Relaxed structures from a DFT study of these cases:
- C on Si's site with added H near the interface of nitrided SiO2 on 4H-SiC(11-20)
- C on Si's site near the interface of nitrided SiO2 on 4H-SiC(11-20)

They can include metastable forms and reference structures, such as a clean host or a free molecule. Learned potentials proposed many of the starting structures, and made any amorphous part.

A periodic cell (C69H5N12O60Si106, net moment 1 μB), relaxed in r2SCAN:
252
Lattice="10.6618 0 0 0 10.0772 0 0.2082 1.0451 27.3764" pbc="T T T"
Si 2.634 0.169 0.6
C 2.723 2.13 0.562
Si 0.947 2.882 0.638
Si 8.02 0.398 0.735
Si 9.946 5.388 0.697
Si 6.201 7.813 0.718
C 6.307 9.687 0.706
Si 6.268 2.852 0.786
Si 4.588 5.285 0.779
Si 0.932 7.843 0.783
N 7.855 2.15 0.919
N 0.872 4.644 0.857
N 6.212 4.604 0.902
N 4.625 7.037 0.909
N 10.009 7.135 0.937
N 1.004 9.605 0.856
C 0.041 2.128 2.135
C 8.932 4.668 2.139
C 3.62 9.657 2.128
Si 0.076 0.24 2.176
Si 5.378 0.261 2.202
C 5.348 2.144 2.247
Si 3.582 2.743 2.202
Si 8.912 2.778 2.186
C 3.58 4.64 2.219
Si 1.816 5.273 2.208
Si 7.162 5.282 2.206
C 1.872 7.154 2.229
C 7.204 7.168 2.164
Si 3.646 7.751 2.21
Si 8.976 7.798 2.217
C 8.964 9.7 2.169
Si 2.722 0.217 3.71
Si 8.072 0.25 3.744
C 2.693 2.116 3.725
Si 0.918 2.753 3.723
Si 9.818 5.283 3.748
Si 6.3 7.794 3.742
C 0.94 9.688 3.742
C 6.293 9.686 3.729
C 8.067 2.156 3.764
Si 6.271 2.764 3.767
C 0.93 4.645 3.752
C 6.281 4.657 3.765
Si 4.49 5.272 3.763
C 4.515 7.173 3.767
C 9.824 7.182 3.807
Si 0.949 7.795 3.764
Si 0.071 0.244 5.286
Si 5.402 0.228 5.271
C 0.053 2.137 5.278
C 5.38 2.118 5.285
Si 3.599 2.747 5.272
Si 8.943 2.759 5.31
C 3.592 4.634 5.285
C 8.941 4.668 5.304
Si 1.816 5.275 5.287
Si 7.158 5.276 5.3
C 1.827 7.171 5.287
C 7.17 7.171 5.293
Si 3.602 7.793 5.282
C 3.62 9.682 5.261
C 8.955 9.689 5.279
Si 8.942 7.815 5.36
C 2.717 2.139 6.818
C 8.057 2.091 6.845
Si 6.27 2.726 6.82
Si 0.939 2.769 6.816
C 6.256 4.607 6.812
C 0.926 4.664 6.83
Si 4.485 5.261 6.816
C 4.464 7.159 6.807
Si 0.977 7.82 6.834
Si 6.223 7.778 6.798
C 0.976 9.701 6.82
C 6.285 9.664 6.813
Si 2.74 10.323 6.809
Si 8.083 10.25 6.836
Si 9.813 5.328 6.867
C 9.83 7.28 6.992
C 6.942 7.081 8.34
C 1.858 7.177 8.35
H 7.98 7.443 8.346
Si 5.397 10.303 8.345
C 5.378 2.116 8.351
C 10.716 2.137 8.355
Si 3.608 2.755 8.361
Si 8.937 2.751 8.363
C 3.604 4.641 8.358
C 8.903 4.649 8.353
Si 7.106 5.236 8.355
Si 1.835 5.285 8.355
Si 3.617 7.791 8.36
C 9.488 7.993 8.352
C 9.049 9.513 8.353
C 3.62 9.684 8.355
Si 0.102 10.318 8.367
C 9.837 7.277 9.709
Si 9.808 5.322 9.84
C 2.714 2.14 9.908
C 8.054 2.089 9.883
Si 6.268 2.727 9.885
Si 0.932 2.764 9.896
C 6.257 4.609 9.902
C 0.924 4.661 9.882
Si 4.489 5.265 9.897
C 4.474 7.163 9.916
Si 0.985 7.817 9.871
Si 6.232 7.778 9.887
C 0.977 9.698 9.921
C 6.288 9.665 9.87
Si 8.086 10.249 9.871
Si 2.742 10.322 9.906
Si 8.96 7.813 11.336
C 5.383 2.13 11.418
C 10.71 2.13 11.431
Si 8.927 2.741 11.432
C 3.61 4.649 11.431
C 8.928 4.654 11.405
Si 1.826 5.268 11.417
Si 7.147 5.277 11.416
C 1.841 7.173 11.405
C 7.175 7.175 11.385
Si 3.618 7.794 11.448
C 8.953 9.69 11.429
Si 5.41 10.31 11.405
Si 3.595 2.759 11.452
C 3.621 9.691 11.451
Si 10.732 10.31 11.465
Si 9.843 5.281 12.924
C 9.884 7.166 12.879
C 6.304 9.685 12.943
C 2.669 2.139 13.034
C 8.026 2.128 13.017
Si 0.894 2.719 13.002
Si 6.254 2.765 12.967
C 0.929 4.622 12.962
C 6.266 4.655 13.001
Si 4.48 5.284 12.987
C 4.554 7.167 13.006
Si 0.992 7.786 12.951
Si 6.324 7.791 12.954
Si 2.713 10.333 12.999
Si 8.078 10.297 12.99
C 0.957 9.674 13.068
N 5.231 2.137 14.249
N 2.009 7.102 14.222
N 7.33 7.132 14.249
N 10.577 2.001 14.315
N 3.493 4.621 14.303
N 9.018 9.574 14.323
Si 1.882 5.365 14.396
Si 7.243 5.375 14.446
Si 8.942 7.812 14.38
Si 5.356 10.449 14.363
Si 8.994 2.765 14.517
Si 3.648 2.868 14.463
C 9.001 4.668 14.52
Si 3.588 7.815 14.47
C 3.657 9.681 14.475
Si 10.603 10.325 14.554
H 3.15 10.038 15.382
O 6.357 10.11 15.575
O 0.922 5.142 15.715
O 9.674 7.112 15.68
H 8.406 2.275 15.783
O 6.464 4.93 15.792
Si 9.985 5.502 15.887
O 4.172 7.308 15.899
O 3.15 2.514 15.992
O 0.441 9.894 16.074
O 4.158 4.676 17.116
Si 5.741 5.044 17.214
Si 6.393 10.007 17.158
Si 3.336 3.317 17.408
O 9.534 5.088 17.388
Si 4.633 7.586 17.42
O 5.13 9.112 17.61
O 7.771 9.327 17.59
Si 0.533 9.967 17.709
O 6.407 1.403 17.772
O 5.84 6.559 17.754
O 0.393 1.44 18.115
O 1.901 3.576 18.074
O 6.412 3.992 18.233
O 1.956 9.428 18.262
O 4.22 2.503 18.507
O 3.423 7.325 18.458
O 10.079 9.143 18.566
Si 5.83 2.562 18.708
Si 0.937 2.663 19.001
Si 9.866 5.031 18.969
Si 8.526 9.28 19.011
O 0.433 6.042 19.31
Si 2.745 8.5 19.336
O 10.306 3.54 19.412
O 7.886 8.025 19.801
O 8.613 5.495 19.895
O 8.267 10.59 19.941
O 3.948 9.301 20.058
O 6.31 2.333 20.218
O 1.793 2.164 20.275
O 1.786 7.903 20.498
Si 0.659 6.781 20.738
Si 8.431 6.862 20.769
Si 7.207 1.206 20.96
O 9.9 7.397 21.23
Si 4.559 9.778 21.47
O 6.143 10.15 21.452
Si 2.342 1.833 21.744
O 3.738 1.039 21.822
O 1.035 5.706 21.897
O 7.466 6.622 22.034
O 8.054 1.962 22.122
O 1.174 0.967 22.472
O 4.304 8.591 22.539
O 2.646 3.162 22.623
O 9.685 4.112 22.645
O 7.004 4.218 22.944
Si 8.327 3.275 23.04
Si 0.183 5.152 23.165
Si 6.841 5.796 23.296
O 5.305 6.309 23.555
Si 4.938 7.885 23.844
O 10.181 6.361 23.98
O 6.39 8.537 24.064
Si 1.022 10.84 24.069
Si 2.32 3.388 24.192
O 1.209 4.543 24.246
O 10.134 10.72 24.439
O 1.906 9.581 24.525
O 8.586 2.788 24.571
O 7.691 5.986 24.672
O 1.651 2.055 24.818
O 8.889 8.262 25.047
O 7.561 10.525 25.025
O 3.607 3.74 25.086
Si 9.099 6.662 25.121
O 4.002 8.217 25.137
Si 8.897 1.335 25.2
Si 7.433 8.936 25.204
Si 2.844 9.167 25.773
Si 4.047 3.991 26.619
O 9.534 6.136 26.591
O 6.914 8.395 26.63
O 3.39 10.486 26.615
O 9.175 1.319 26.786
O 5.6 3.472 26.832
H 0.41 3.617 26.78
O 4.116 5.619 26.844
O 1.877 8.368 26.8
H 5.978 11.077 27.19

A periodic cell (C69H5N12O60Si106, charge +1), relaxed in r2SCAN:
252
Lattice="10.6618 0 0 0 10.0772 0 0.2082 1.0451 27.3764" pbc="T T T"
Si 2.631 0.179 0.596
C 2.722 2.141 0.566
Si 0.947 2.892 0.636
Si 8.018 0.409 0.727
Si 9.947 5.398 0.692
Si 6.199 7.826 0.713
C 6.304 9.699 0.704
Si 6.268 2.865 0.782
Si 4.586 5.297 0.782
Si 0.934 7.852 0.784
N 7.852 2.161 0.922
N 6.21 4.617 0.911
N 0.872 4.654 0.866
N 4.625 7.048 0.923
N 10.009 7.145 0.938
N 1.003 9.614 0.862
C 0.039 2.138 2.14
C 8.932 4.68 2.143
C 3.616 9.67 2.133
Si 0.073 0.249 2.175
Si 5.373 0.275 2.194
C 5.346 2.158 2.249
Si 3.579 2.754 2.2
Si 8.911 2.789 2.181
C 3.579 4.652 2.229
Si 1.816 5.283 2.21
Si 7.163 5.297 2.204
C 1.871 7.164 2.239
C 7.203 7.183 2.167
Si 3.642 7.765 2.214
Si 8.978 7.81 2.21
C 8.96 9.711 2.17
Si 2.716 0.227 3.709
Si 8.067 0.261 3.735
C 2.692 2.128 3.732
Si 0.916 2.76 3.722
Si 9.821 5.292 3.742
Si 6.291 7.81 3.731
C 0.937 9.695 3.749
C 6.284 9.702 3.729
C 8.061 2.166 3.763
Si 6.269 2.781 3.758
C 0.932 4.652 3.761
C 6.279 4.674 3.773
Si 4.486 5.287 3.766
C 4.508 7.186 3.781
C 9.832 7.19 3.803
Si 0.958 7.804 3.771
Si 0.062 0.246 5.284
Si 5.384 0.259 5.252
C 0.048 2.14 5.28
C 5.37 2.147 5.281
Si 3.589 2.765 5.275
Si 8.941 2.765 5.299
C 3.599 4.656 5.304
C 8.937 4.669 5.301
Si 1.814 5.282 5.297
Si 7.167 5.293 5.289
C 1.822 7.177 5.323
C 7.172 7.19 5.282
Si 3.62 7.806 5.306
Si 8.943 7.82 5.337
C 3.612 9.694 5.27
C 8.945 9.697 5.278
C 2.709 2.142 6.823
C 8.056 2.107 6.843
Si 6.265 2.709 6.815
Si 0.929 2.76 6.819
C 6.27 4.627 6.832
C 0.919 4.661 6.838
Si 4.491 5.282 6.836
Si 6.305 7.89 6.775
C 0.953 9.691 6.827
C 6.269 9.736 6.795
Si 2.722 10.323 6.813
Si 8.073 10.283 6.824
Si 9.807 5.315 6.853
C 4.551 7.181 6.852
Si 0.925 7.812 6.859
C 9.741 7.261 7
H 7.586 6.455 7.832
C 7.42 7.44 8.309
Si 5.382 10.316 8.347
C 5.373 2.128 8.359
C 10.714 2.099 8.36
Si 8.956 2.695 8.371
Si 3.593 2.758 8.366
C 3.602 4.647 8.363
C 8.943 4.587 8.367
Si 7.16 4.935 8.396
Si 1.825 5.285 8.362
C 1.855 7.177 8.353
Si 3.627 7.803 8.364
C 8.99 7.879 8.351
C 8.973 9.521 8.356
C 3.612 9.69 8.358
Si 0.066 10.278 8.372
C 9.744 7.251 9.709
C 2.706 2.137 9.912
C 8.05 2.091 9.898
Si 6.262 2.697 9.905
Si 0.923 2.751 9.905
C 6.261 4.619 9.927
C 0.918 4.653 9.886
Si 4.483 5.271 9.895
Si 9.801 5.308 9.872
C 4.551 7.164 9.878
Si 0.931 7.802 9.853
Si 6.329 7.797 9.887
C 0.955 9.682 9.922
C 6.286 9.674 9.869
Si 2.725 10.315 9.908
Si 8.076 10.263 9.888
C 5.378 2.129 11.428
C 10.706 2.122 11.438
C 8.926 4.64 11.424
C 3.615 4.652 11.428
Si 1.824 5.262 11.421
C 1.835 7.167 11.378
C 7.182 7.168 11.405
Si 3.636 7.791 11.431
Si 8.961 7.804 11.367
C 3.616 9.686 11.446
C 8.944 9.684 11.437
Si 5.401 10.303 11.415
Si 8.926 2.732 11.456
Si 3.586 2.758 11.459
Si 7.161 5.278 11.457
Si 10.723 10.301 11.475
Si 9.848 5.275 12.945
C 9.892 7.16 12.893
Si 1 7.782 12.95
C 6.298 9.682 12.946
C 2.67 2.136 13.036
C 8.023 2.122 13.031
Si 0.893 2.713 13.012
Si 6.254 2.761 12.986
C 0.932 4.616 12.966
C 6.265 4.652 13.011
Si 4.479 5.283 12.996
C 4.55 7.165 12.999
Si 6.318 7.79 12.97
Si 2.71 10.328 13.004
Si 8.074 10.292 13.006
C 0.955 9.669 13.069
N 2.014 7.096 14.213
N 10.577 1.995 14.319
N 5.226 2.132 14.254
N 3.492 4.617 14.302
N 7.331 7.127 14.252
N 9.018 9.568 14.329
Si 1.883 5.362 14.404
Si 8.944 7.809 14.398
Si 5.353 10.445 14.377
Si 8.997 2.76 14.536
Si 3.645 2.865 14.476
C 9.002 4.664 14.532
Si 7.244 5.371 14.466
Si 3.587 7.813 14.473
C 3.654 9.678 14.477
Si 10.606 10.318 14.568
H 3.144 10.031 15.384
O 6.364 10.103 15.574
O 0.923 5.142 15.718
O 9.673 7.108 15.692
H 8.408 2.266 15.798
O 6.458 4.922 15.799
Si 9.986 5.498 15.908
O 4.179 7.299 15.891
O 3.142 2.512 15.995
O 0.447 9.884 16.077
O 4.152 4.669 17.114
Si 5.734 5.038 17.227
Si 6.392 10.004 17.163
Si 3.329 3.312 17.419
O 9.53 5.077 17.397
Si 4.629 7.582 17.421
O 5.123 9.11 17.597
O 7.768 9.323 17.593
Si 0.533 9.963 17.72
O 6.399 1.404 17.762
O 5.836 6.556 17.753
O 0.388 1.438 18.11
O 1.891 3.571 18.075
O 6.406 3.986 18.241
O 1.958 9.43 18.267
O 3.412 7.321 18.445
O 4.215 2.497 18.512
O 10.077 9.135 18.564
Si 5.825 2.554 18.715
Si 0.929 2.657 19.006
Si 9.86 5.023 18.984
Si 8.524 9.274 19.017
O 0.427 6.033 19.315
Si 2.745 8.493 19.339
O 10.297 3.529 19.418
O 7.883 8.018 19.802
O 8.604 5.489 19.903
O 8.267 10.585 19.943
O 3.958 9.279 20.058
O 6.306 2.319 20.221
O 1.788 2.156 20.276
O 1.784 7.897 20.497
Si 0.657 6.776 20.743
Si 8.426 6.858 20.776
Si 7.207 1.197 20.967
O 9.897 7.391 21.233
Si 4.561 9.768 21.471
O 6.146 10.138 21.457
Si 2.344 1.826 21.742
O 3.739 1.032 21.809
O 1.035 5.701 21.9
O 7.462 6.622 22.041
O 8.051 1.957 22.126
O 1.178 0.961 22.476
O 4.298 8.59 22.549
O 2.651 3.155 22.623
O 9.679 4.112 22.643
O 6.999 4.215 22.949
Si 8.323 3.274 23.04
Si 0.18 5.147 23.164
Si 6.837 5.793 23.3
O 5.303 6.308 23.567
Si 4.939 7.885 23.848
O 10.183 6.356 23.985
O 6.391 8.538 24.067
Si 1.026 10.837 24.071
Si 2.319 3.384 24.189
O 1.202 4.531 24.247
O 10.139 10.719 24.447
O 1.904 9.576 24.535
O 8.587 2.789 24.573
O 7.688 5.983 24.679
O 1.662 2.049 24.824
O 7.564 10.526 25.038
O 3.603 3.749 25.089
Si 9.097 6.659 25.118
O 4.011 8.22 25.15
O 8.89 8.26 25.056
Si 8.9 1.337 25.198
Si 7.435 8.935 25.203
Si 2.849 9.169 25.775
Si 4.044 4.002 26.614
O 9.531 6.137 26.596
O 6.913 8.398 26.634
O 3.392 10.49 26.623
O 9.179 1.331 26.789
O 5.597 3.485 26.835
H 0.406 3.628 26.783
O 1.889 8.371 26.815
O 4.112 5.63 26.854
H 5.977 11.087 27.185

A periodic cell (C69H5N12O60Si106, charge +1), relaxed in r2SCAN:
252
Lattice="10.6618 0 0 0 10.0772 0 0.2082 1.0451 27.3764" pbc="T T T"
Si 2.62 0.181 0.591
C 2.714 2.142 0.563
Si 0.938 2.892 0.635
Si 8.01 0.411 0.726
Si 9.938 5.397 0.691
Si 6.185 7.829 0.7
C 6.293 9.702 0.7
Si 6.26 2.866 0.782
Si 4.577 5.297 0.777
Si 0.922 7.853 0.779
N 7.844 2.162 0.924
N 6.202 4.618 0.908
N 0.863 4.654 0.865
N 4.613 7.049 0.915
N 9.998 7.145 0.938
N 0.992 9.615 0.859
C 0.032 2.138 2.14
C 8.924 4.68 2.143
C 3.605 9.672 2.129
Si 0.063 0.25 2.173
Si 5.362 0.281 2.188
Si 3.571 2.756 2.199
Si 8.904 2.789 2.184
C 3.571 4.654 2.225
Si 1.806 5.283 2.209
Si 7.156 5.295 2.201
C 1.857 7.164 2.236
C 7.191 7.184 2.153
Si 3.626 7.766 2.202
Si 8.967 7.811 2.208
C 8.95 9.711 2.17
C 5.338 2.162 2.251
Si 2.704 0.232 3.704
Si 8.061 0.262 3.738
C 2.687 2.13 3.732
Si 0.909 2.76 3.725
Si 9.813 5.287 3.746
Si 6.273 7.819 3.695
C 0.926 9.695 3.747
C 6.272 9.709 3.725
C 8.056 2.165 3.766
Si 6.265 2.783 3.762
C 0.926 4.651 3.76
C 6.274 4.677 3.77
Si 4.48 5.283 3.762
C 4.493 7.188 3.77
C 9.812 7.188 3.806
Si 0.938 7.803 3.766
Si 5.371 0.282 5.245
Si 0.056 0.245 5.288
C 0.044 2.138 5.282
C 5.377 2.164 5.298
Si 3.587 2.765 5.279
Si 8.934 2.76 5.308
C 3.6 4.655 5.301
C 8.932 4.669 5.304
Si 1.811 5.273 5.298
Si 7.155 5.285 5.296
C 1.797 7.172 5.315
C 7.15 7.197 5.257
Si 3.572 7.811 5.276
Si 8.938 7.822 5.348
C 3.601 9.698 5.264
C 8.938 9.694 5.283
Si 6.121 7.933 6.594
C 2.71 2.14 6.825
Si 0.927 2.751 6.827
Si 6.281 2.759 6.843
C 0.929 4.652 6.838
Si 4.504 5.268 6.834
C 4.488 7.176 6.831
C 0.946 9.683 6.829
C 6.26 9.724 6.804
Si 2.713 10.325 6.818
Si 8.077 10.264 6.841
C 8.055 2.097 6.854
C 6.299 4.679 6.862
Si 9.815 5.296 6.864
Si 0.916 7.805 6.863
C 9.741 7.233 7.012
H 7.374 7.106 7.359
C 5.379 2.138 8.36
C 10.709 2.087 8.364
Si 8.953 2.715 8.38
Si 3.601 2.759 8.368
C 3.614 4.649 8.362
C 8.969 4.586 8.373
Si 7.24 5.219 8.42
Si 1.835 5.277 8.364
C 1.853 7.172 8.353
Si 3.611 7.809 8.373
C 9.021 7.786 8.41
C 8.958 9.471 8.371
C 3.609 9.692 8.357
Si 5.376 10.33 8.361
Si 10.716 10.261 8.38
C 7.503 7.171 8.456
C 9.786 7.228 9.736
C 2.715 2.135 9.912
C 8.058 2.088 9.9
Si 0.931 2.74 9.905
Si 6.281 2.737 9.898
C 0.942 4.641 9.892
C 6.292 4.633 9.91
Si 4.516 5.268 9.893
Si 9.83 5.285 9.879
C 4.553 7.168 9.867
Si 0.949 7.797 9.867
Si 6.324 7.813 9.874
C 0.96 9.676 9.925
C 6.286 9.681 9.866
Si 2.727 10.317 9.913
Si 8.078 10.259 9.892
C 5.392 2.136 11.421
C 10.715 2.118 11.441
C 8.938 4.636 11.429
C 3.634 4.652 11.426
Si 1.844 5.256 11.424
Si 7.166 5.276 11.447
C 1.853 7.163 11.383
C 7.191 7.175 11.392
Si 3.648 7.791 11.431
Si 8.973 7.799 11.374
C 3.623 9.687 11.445
C 8.951 9.68 11.439
Si 5.409 10.314 11.415
Si 8.933 2.73 11.457
Si 3.602 2.759 11.458
Si 10.729 10.299 11.479
Si 9.859 5.271 12.945
C 9.904 7.158 12.899
C 6.306 9.684 12.944
C 2.68 2.136 13.035
C 8.033 2.12 13.034
Si 0.904 2.711 13.012
Si 6.264 2.762 12.983
C 0.945 4.614 12.967
C 6.279 4.653 13.013
Si 4.494 5.282 12.994
C 4.564 7.165 12.996
Si 1.011 7.78 12.953
Si 6.33 7.792 12.962
Si 2.719 10.328 13.005
Si 8.082 10.291 13.008
C 0.964 9.667 13.071
N 2.026 7.095 14.215
N 7.343 7.128 14.245
N 10.587 1.994 14.32
N 5.237 2.133 14.253
N 3.505 4.617 14.302
N 9.027 9.568 14.331
Si 1.895 5.361 14.404
Si 8.955 7.809 14.399
Si 5.362 10.446 14.374
Si 9.006 2.759 14.537
Si 3.656 2.865 14.474
C 9.013 4.663 14.534
Si 7.255 5.371 14.464
Si 3.6 7.813 14.471
C 3.664 9.677 14.476
Si 10.614 10.318 14.568
H 3.154 10.029 15.384
O 6.372 10.104 15.574
O 0.934 5.144 15.719
O 9.679 7.107 15.696
H 8.419 2.265 15.8
O 6.47 4.931 15.802
Si 9.996 5.497 15.907
O 4.193 7.299 15.889
O 3.151 2.513 15.994
O 0.453 9.883 16.078
O 4.16 4.671 17.113
Si 5.742 5.041 17.227
Si 6.398 10.005 17.162
Si 3.336 3.314 17.417
O 9.54 5.076 17.398
Si 4.636 7.584 17.42
O 5.129 9.112 17.597
O 7.774 9.325 17.594
Si 0.536 9.965 17.719
O 6.405 1.404 17.764
O 5.84 6.558 17.761
O 0.387 1.441 18.108
O 1.897 3.571 18.073
O 6.413 3.988 18.241
O 1.961 9.437 18.271
O 3.414 7.326 18.442
O 4.22 2.499 18.512
O 10.081 9.137 18.568
Si 5.831 2.556 18.714
Si 0.934 2.658 19.003
Si 9.867 5.025 18.984
Si 8.528 9.276 19.017
O 0.433 6.037 19.317
Si 2.749 8.496 19.338
O 10.306 3.532 19.422
O 7.886 8.02 19.803
O 8.61 5.49 19.903
O 8.269 10.586 19.946
O 3.962 9.283 20.056
O 6.309 2.321 20.221
O 1.792 2.153 20.271
O 1.789 7.9 20.498
Si 0.66 6.78 20.743
Si 8.43 6.859 20.774
Si 7.208 1.198 20.967
O 9.9 7.394 21.235
Si 4.561 9.77 21.47
O 6.146 10.142 21.46
Si 2.342 1.826 21.739
O 3.736 1.031 21.814
O 1.037 5.706 21.903
O 7.464 6.622 22.04
O 8.052 1.958 22.128
O 1.173 0.963 22.473
O 4.294 8.59 22.545
O 2.646 3.156 22.62
O 9.678 4.116 22.645
O 6.997 4.216 22.948
Si 8.323 3.276 23.039
Si 0.18 5.15 23.164
Si 6.835 5.794 23.296
O 5.301 6.309 23.564
Si 4.935 7.885 23.844
O 10.182 6.359 23.987
O 6.387 8.54 24.06
Si 1.021 10.838 24.067
Si 2.315 3.384 24.186
O 1.2 4.533 24.247
O 10.135 10.72 24.448
O 1.898 9.576 24.53
O 8.585 2.793 24.573
O 7.684 5.986 24.677
O 1.657 2.049 24.822
O 7.559 10.529 25.034
O 3.6 3.746 25.086
Si 9.093 6.661 25.116
O 4.006 8.221 25.147
O 8.886 8.262 25.055
Si 8.895 1.34 25.196
Si 7.43 8.938 25.195
Si 2.842 9.168 25.771
Si 4.037 4.001 26.611
O 9.523 6.139 26.596
O 6.901 8.4 26.624
O 3.383 10.49 26.621
O 9.171 1.331 26.789
O 5.59 3.484 26.837
H 0.397 3.627 26.782
O 4.104 5.629 26.849
O 1.88 8.373 26.811
H 5.969 11.093 27.18
